Computed values

- the reaction TaHCp2(NH)* + H* → TaCp2(NH)* + H2* on N-terminated ε-TaN(10-11): rev-vdW-DF2 (remark: this method missed its lab check; the barrier may be far too high, as the path may not begin at the reactant's lowest pose; the path's real top is probably higher; probably too high; only an estimate, as no saddle converged; a reactant or product has no intact minimum) transition-state energy relative to the separately adsorbed reactants 2.06 eV
- amorphous SiO2 with a surface OH density of 4.1 nm⁻², band of the symmetric Si-O stretch of O bonded to two Si (mixed with the motion of the slab's own bonds; rock of CH2 bonded to C and Si; one mode per cell) at the reacting site before the step O-H* + O-Si(nPr)Cl2* → (O)2Si(nPr)Cl* + HCl (earlier: Si(nPr)Cl3 binds at O-H and loses Cl as HCl), 1.5 nm² supercell: r2SCAN+rVV10 (remark: not checked against measurements; one small patch, and a learned potential made the glass; less sure, as it couples to atoms that were held) IR intensity per cell from the dynamic dipole normal to the surface 25 km/mol
- non-crystalline In–Ga–Zn oxide with [In]:[Ga]:[Zn] = 4:1:1, O atom (neighbours In at 2.14 Å (which has 5 O), In at 2.16 Å (5 O), In at 2.21 Å (5 O), In at 2.23 Å (6 O); 2.68 Å from the defect) at an O vacancy holding one H (charge +1; as H on metal; the missing O was bonded to 4 In; nearest metals In at 2.1 Å, In at 2.2 Å, In at 2.3 Å, In at 2.8 Å and In at 3.8 Å): r²SCAN (remark: such values missed their lab check; a learned potential made the glass) ¹⁷O C_Q -2.54 MHz, quadrupole asymmetry parameter η 0.52
- RuSi (Pm-3m, cubic), I bound to the Ru vacancy, I adjacent to 8 Si and 6 Ru: r²SCAN (remark: not checked against measurements; the small cell strains the interstitial, raising its energy) interstitial I–vacancy binding energy without zero-point correction (positive = attractive) 4.86 eV, E_bind(I_i–vacancy) incl. ZPE (attraction positive) 4.86 eV
- Ge4Se3S (P-1, triclinic), W_{i}, alloy with an ordered atomic arrangement: r2SCAN+rVV10 nearest-neighbour W–S distance, charge state -4 2.37 Å
- α-AlF3(01-12) with one added AlF3 unit, reaction Al(acnac)2* + F* + Hacnac(g) → Al(acnac)3* + HF(g) (acnac = 4-iminopent-2-en-2-olate) at the added Al atom (originally bonded to 5 F), 1.92 nm² cell: r2SCAN+rVV10 (remark: not checked against measurements; a state may be metastable; crowded by its periodic images) energy of reaction for ligand uptake -0.28 eV
- AlAs, nearest-neighbor O_{As}–C_{As} pair, charge 0, atom: Al with 1 C at 1.94 Å and 2 As at 2.45 Å, 1.9 Å from the defect: r2SCAN ΔSCF (remark: such values missed their lab check, which had only other elements; one k-point can split like atoms by about 0.3 eV) Al 2p core-level shift relative to the perfect crystal 0.52 eV, initial-state term of ΔEB(Al 2p) (defective minus perfect crystal) 0.40 eV, screening contribution to the Al 2p binding-energy shift with respect to the pristine crystal 0.12 eV
- Zn4SeS3 (P-43m), B on S's site, an ordered alloy: HSE06 emission linewidth at 300 K for electron capture by the 0 charge state 0.38 eV
- zinc-blende SiGe, nearest-neighbor Ga_{Si}–Ga_{Si} pair, an ordered alloy, charge -1, spin 1/2, about C2v symmetry, nucleus: Ga with 4 Ge at 2.42 to 2.45 Å, part of the defect, 2.44 Å from the atom with the most spin, mean of 2 alike: PBEsol on HSE06 geometries (remark: the cell is far too small for this state) Voronoi spin population of the atom 0.035 electrons
- wurtzite GaN (P63mc), Li on Ga's site next to interstitial Li, charge +1, spin 1, about Cs symmetry, nucleus: N with 4 Ga at 1.93 to 1.95 Å, 2.98 Å from the atom with the most spin, mean of 2 alike: r2SCAN on HSE06 geometries (remark: in a test radical the isotropic part was over 25% off the all-electron value) ¹⁴N isotropic hyperfine coupling constant 2.34 MHz, dipolar hyperfine coupling T of ¹⁴N (A∥ = A_iso + 2T) 1.68 MHz
- hydroxylated bixbyite In2O3 (111) bearing 3.4 bridging OH/nm², reaction O-H* + SiH2Cl2 → O-SiH2Cl* + HCl (first ligand exchange), 1.78 nm² surface cell: r2SCAN+rVV10 (remark: this method missed its lab check on barriers; a higher saddle may lie on the way; other bonds change too; the saddle covers only part of the step) effective activation barrier E_eff (maximum height of any state above any preceding state, desorption included) 1.04 eV
- shorted metal-ferroelectric-metal structure of Pca2_1 Hf0.5Zr0.5O2(001) with Mo(110) as top and bottom electrodes, 8 cation planes thick, ordered alloy, bcc Mo strained to fit the film, abrupt single-domain model, polarization counted from cubic fluorite, with W in place of the metal of the electrode's first plane at its top interface, at the top electrode: r2SCAN+rVV10 (remark: this method missed its lab check; includes any change in the interface's bonding) electron barrier with polarization pointing away from the electrode minus that with it pointing toward the electrode -0.49 eV, effective screening length λ_eff -0.038 Å